Computed values

Formula	Space group	System	Functional	Remark	ΔE_sub [eV]
TaRuCu₂	I4/mmm	Co dopant on a Ru site (Co_Ru), site fraction 1/9	r2SCAN+rVV10	-	0.70
GaB₂P₃	Cm	Sn dopant on a P site (Sn_P) (site 2 of 6), site fraction 1/12	PET-MAD-S 1.6 (machine-learned potential)	-	2.58
TaNb₅C₆	R32	S dopant on a C site (S_C) (site 3 of 3), site fraction 1/12	DFT-r2SCAN	-	0.89
SnGe₁₁	R3	As dopant on a Ge site (As_Ge) (site 2 of 7), site fraction 1/44	DFT-HSE06	-	0.63
PtAgCu₅Al	R3m	Pb dopant on an Ag site (Pb_Ag), site fraction 1/4	DFT-r2SCAN	-	0.62
TiMo5Al2	P-4m2	Si substituting for Al, 1 in 8	DFT-HSE06	doubtful: it includes the strain energy of another functional's geometry	-0.83
lithium niobate-type zinc metagermanate	-	Nb dopant on a Ge site (Nb_Ge), site fraction 1/8	DFT-PBEsol	-	-2.10
In2MnZr2S6	C2/m	Zn substituting for In, 1 in 6	MACE-MPA-0 (machine-learned potential)	not the ground state	0.82
AgCd₂AlTe₄	I-42m	Sb dopant on a Te site (Sb_Te), site fraction 1/16	r2SCAN+D3(BJ)	doubtful: it includes the strain energy of another functional's geometry	1.65
La₆Rh₂CoPt	R3	Pd dopant on a Rh site (Pd_Rh) (next to 1 Co and 6 La), site fraction 1/8	DFT (LDA)	doubtful: it includes the strain energy of another functional's geometry	0.14
SnSi₅Ge₆	P2	P dopant on a Ge site (P_Ge) (next to 3 Si and 1 Sn), site fraction 1/12	LDA+SOC	doubtful: it includes the strain energy of another functional's geometry	0.23
MgPt₅As	P4/mmm	Cd dopant on a Mg site (Cd_Mg), site fraction 1/4	OFR2	-	1.68
B11 TiAg	P4/nmm	Na substituting for Ti, 1 in 16	PET-MAD-S 1.6 (machine-learned potential)	-	2.28
FrVN₂	Fd-3m	Ta dopant on a vanadium site (Ta_V), site fraction 1/8	DFT-PBEsol	-	-0.43
YAg₆Al₄	P-6m2	Au dopant on an Ag site (Au_Ag) (11-fold site), site fraction 1/18	mBEEF	doubtful: it includes the strain energy of another functional's geometry	-0.84
PbHg₃Te₄	P-43m	In dopant on a Pb site (In_Pb), site fraction 1/4	r2SCAN+SOC	doubtful: it includes the strain energy of another functional's geometry	-0.64
Mo3Co3Al2	R32	In substituting for Al, 1 in 8	MACE-MPA-0 (machine-learned potential)	-	1.13
FeSi-type ruthenium monosilicide	-	vanadium dopant on a Ru site, site fraction 1/16	DFT-PBEsol	doubtful	0.49
K2SrCd2O4	C2/m	Ba substituting for K, 1 in 6	DFT (LDA)	doubtful: it includes the strain energy of another functional's geometry	-1.76
LaY₂Pd₉	P4/mmm	Lu dopant on an Y site (Lu_Y), site fraction 1/4	OFR2	doubtful: it includes the strain energy of another functional's geometry	-0.11
4Hb-tantalum diselenide	P6₃/mmc	P dopant on a Se site (P_Se) (site 1 of 2), site fraction 1/24	DFT-r2SCAN	doubtful: it includes the strain energy of another functional's geometry	0.81
Zr5CSb3	P63/mcm	Na substituting for Zr (17-fold site), 1 in 20	r2SCAN+SOC	-	1.69
AgCuNiSn	Ama2	Pd dopant on a Cu site (Pd_Cu), site fraction 1/8	DFT-PBEsol	-	-0.78
YTiNO2	I212121	C substituting for N, 1 in 8	DFT-PBEsol	-	4.43